First-principles data

Compound; Symmetry; Case; Theory; Remark; Result
CuBe2AlTe4; I-42m, No. 121; Si incorporated on the Al sublattice (Si_Al); the study of a defect in HSE06 (with r2SCAN+rVV10's lattice and size correction); -; "Si donor level below the conduction band minimum (HSE06) 0.84 eV; HSE06 acceptor ionisation energy of the defect, measured from the top of the valence band 1.69 eV; HSE06 depth of the defect's deepest level from the nearer band edge 0.84 eV"
ordered In0.2Al0.8N; Pna21, No. 33; Si incorporated on the Al sublattice (Si_Al); a hydrogen-like model (on r2SCAN's band mass); a hydrogen-like estimate; "Si donor level below the conduction band minimum (HSE06) 0.05 eV; HSE06 depth of the defect's deepest level from the nearer band edge 0.05 eV"
Al4GeSb2Te; I-42m; Si on Al's site; the study of a defect in HSE06 (with r2SCAN+rVV10's lattice and size correction); -; "Si donor level below the conduction band minimum (HSE06) 0.38 eV; HSE06 acceptor ionisation energy of the defect, measured from the top of the valence band 1.24 eV; HSE06 depth of the defect's deepest level from the nearer band edge 0.38 eV"